Simulation summary

We ran ωB97X-D3(BJ) on gaseous Pt(acac)⁺ (singlet, cation of: (acetylacetonato)platinum) and found that its Pt Hirshfeld charge is 0.66 e and its stockholder (Hirshfeld) charge of the coordinated acetylacetonate is 0.34 e.

When the reaction Hf* + F* + Ga(NMe2)3(g) → Hf(NMe2)* + GaF(NMe2)2(g) at a top Hf atom (originally bonded to 6 F) on HfF$_4$ surface with (100) orientation (1.52 nm² cell) is calculated with rev-vdW-DF2//r2SCAN+rVV10 (remark: not checked against measurements), the ΔE of ligand uptake is 0.01 eV.